Calculated properties

HSE06 on r2SCAN+rVV10 geometries gives polar orthorhombic (Pca21) HfO2 with Ca on 3.12% of the cation sites and compensating vacancies on 1.56% of the O sites ((111) film at -1% biaxial strain, one quasi-random Hf31CaO63 cell, lowest unconstrained path found for polarization reversal in 32 formula units) a computed energy gap (at the transition state) of 5.3 eV.
optB88-vdW//r2SCAN+rVV10 gives the reaction [C5H13O2Si]* + HfCl4 → Cl* + [C5H13O2Si]HfCl3* at a full inhibitor layer of trimethoxy(propyl)silane (bound by Si(nPr)(OMe)3 + H* → SiC5H13O2* + CH4O; 2.3 per nm²), less one molecule per cell, on hydroxylated monoclinic ZrO2(-111), with 4.5 bridging OH per nm² (1.33 nm² cell) (remark: not checked against measurements) a transition-state level, with the zero of energy at the separated reactants of 0.15 eV and an E_TS − E_IS, with the adsorbed state as initial state (IS) of 3.19 eV.
r2SCAN+rVV10 predicts that neighbouring upper- and lower-sublayer Se vacancies in free-standing monolayer 1T-ZrSe2 (remark: a shallow level, mostly set by the cell's size; depends on the cell's size; the same atoms are lower as another defect; such values missed their lab check) has a (+/0) CTL above the VBM of 0.69 eV, a (+/0) CTL below the CBM of 0.15 eV and a charge-state transition energy E(+1/0) on the absolute vacuum scale of -5.30 eV.
PBEsol + Kubo-Greenwood gives randomly placed interstitial N atoms in Cu [Fm-3m] (2.9 per 100 lattice sites, atoms at rest, averaged over directions) (remark: not checked against measurements) a residual resistivity ρ_0 of 26.3 μΩ-cm and a residual resistivity per unit defect concentration of 9.1 μΩ cm per % of sites.
DFT-r2SCAN predicts that θ-CuAl2 with Mn substituted on Cu sites at the (112)[1-10] symmetric tilt grain boundary (replacing Cu at the most compressed boundary site, coverage of one solute atom per 0.83 nm²) (remark: not checked against measurements) has an E_seg relative to a substitutional site in bulk CuAl2 (negative if bound) of -0.02 eV.
harmonic transition-state theory on rev-vdW-DF2 gives Mo(CH3C(O)CC(CH3)O)(acac)(ads) → Mo(acac)(ads) + CH3C(O)CC(CH3)O(ads) on Mo(110) (acac: acetylacetonate) (remark: this method missed its lab check on barriers; the barrier may be too low, as DFT didn't follow the whole path; the barrier may be far too high, as the path may not begin at the reactant's lowest pose; DFT didn't follow the whole path) a log10 of the forward rate constant in s⁻¹ at 200 °C of -4.2, a log10 of the forward rate constant in s⁻¹ at 300 °C of -1.1, a log10 of the forward rate constant in s⁻¹ at 400 °C of 1.1 and a 300 °C reverse rate constant per site at unit coverages, log10(k/s⁻¹) of 1.0.
DFT-r2SCAN gives Ti-doped Ir Σ5 (210)[001] symmetric tilt grain boundary (fcc) (solute at the Ir site with the most free volume, 1 atom per 0.83 nm²) (remark: this method missed its lab check) a segregation energy from substitutional solution in bulk iridium (negative when the solute is bound) of 0.12 eV.
DFT-PBEsol gives Be-substituted rocksalt MgO (4 Be_Mg per 16-f.u. cell) (one quasi-random cell, (111) film clamped to the lattice of NbN, space group P1, pseudocubic axes a ≤ b ≤ c, single domain at 0 K and fixed strain) (remark: not checked against measurements; the rock-salt cell is probably only metastable; the rock-salt cell is far from its ideal form; for one orientation of the dopants; r2SCAN+rVV10 missed a lab check of how strain shifts anatase's soft mode; r2SCAN+rVV10 misses the rise in permittivity seen in real (Be,Mg)O films) a polarisation response to a 1 MV/cm field normal to the film, in the more polarisable sense of 1.15 μC cm⁻² and an out-of-plane energy storage density at 1 MV/cm (softer polarity) of 0.58 J/cm³.
DFT-r2SCAN predicts that a Zn atom (bonded to 4 O at 1.89 to 2.08 Å) in a-InGaZnO4 (low density, 5.53 g/cc) (non-defective cell, melt-quench realization 7) (remark: such values missed their lab check; a learned potential made the glass) has a ⁶⁷Zn quadrupole coupling C_Q (eQV_zz/h) of 21.6 MHz and a quadrupole asymmetry parameter η of 0.51.
rev-vdW-DF2//r2SCAN+rVV10 gives the reaction [C4H10O3P]* + Ru(tmm)(CO)3 → [C4H10O3P]Ru(tmm)(CO)2* + CO (Ru(tmm)(CO)3 = tricarbonyl(trimethylenemethane)ruthenium) at a full inhibitor layer of butylphosphonic acid (bound by BuPO3H2 + OH* → PC4H10O3* + H2O; 0.7 per nm²) on methyl-terminated amorphous SiO2 with residual OH (2.8 Si-CH3 and 1.4 OH per nm²), a model of SiOCH (1.45 nm² supercell) (remark: not checked against measurements; an unconfirmed saddle; one patch of a glass that a learned potential made; the slab may have a lower form) a transition-state level, with the zero of energy at the separated reactants of 1.32 eV and an E_TS − E_IS, with the adsorbed state as initial state (IS) of 1.83 eV.
optB88-vdW//rev-vdW-DF2 predicts that Mo(C6H6)2 adsorbed on the Si-terminated (112) surface of tetragonal MoSi2 (remark: the same calculation in rev-vdW-DF2 missed its lab check) has an E_ad (negative = bound) of -1.17 eV and an E_f [reference phases: Mo(s), CH4(g), H2(g)] of 12.98 eV.
optB88-vdW//rev-vdW-DF2 predicts that cyclo[CH2CH2CH2CH2CH2] adsorbed on Al/Sc-terminated Al3Sc(111) (remark: the same calculation in rev-vdW-DF2 missed its lab check) has an E_ad (negative = bound) of -0.52 eV and an energy of formation from CH4(g) and H2(g) of 2.95 eV.
DFT-PBEsol gives the (41-51) twin boundary in WC-type MoP (remark: not checked against measurements) an excess energy of the grain boundary per unit area of 1.926 J/m^2.
transition-state theory on ωB97M-V//r2SCAN+rVV10 predicts that the reaction N-H* + Ru(EtCp)(NC4H4) → N-Ru(EtCp)* + pyrrole (Ru(EtCp)(NC4H4) = (ethylcyclopentadienyl)(pyrrolyl)ruthenium) on amorphous Si3N4 with surface densities of 4.3 NH2 and 4.3 NH per nm² (1.16 nm² periodic slab, gas held at 10 Pa) (remark: r2SCAN+rVV10 missed its lab check on sticking probabilities; its edge-sharing tetrahedra may be unusually reactive; one patch of a glass that a learned potential made; the slab has a lower form) has an Arrhenius activation energy of the reaction from the adsorbed state at 250 °C of 1.45 eV, a common logarithm of the forward reaction rate coefficient (per second, from the adsorbed state) at 250 °C of -1.7, a log10 k_r (reverse reaction, k_r in s⁻¹) at 250 °C of 12.7 and a log10 of the reactive sticking probability at 250 °C of -15.5.
DFT (LDA) predicts that antipolar orthorhombic (Pbca) Hf0.5Zr0.5O2 with Y on 6.25% of the cation sites, compensating vacancies on 1.56% of the O sites and uncompensated vacancies on 1.56% of the O sites (stress-free, one quasi-random Hf15Zr15Y2O62 cell) (remark: not checked against measurements) has a computed energy gap (counting any defect levels) of 1.1 eV.
HSE06 on r2SCAN geometries predicts that a Zn atom (bonded to 4 O; 2.61 Å from the defect) at an O vacancy holding one H (charge +1; as H on metal; the missing O was bonded to 1 In and 4 Zn; nearest metals Zn at 1.8 Å, Zn at 2.2 Å, In at 2.2 Å, Zn at 2.6 Å and Zn at 2.7 Å) in amorphous In-Zn oxide (In:Zn = 1:5) (remark: such values missed their lab check; a learned potential made the glass) has a ⁶⁷Zn quadrupole coupling C_Q (eQV_zz/h) of 31.6 MHz.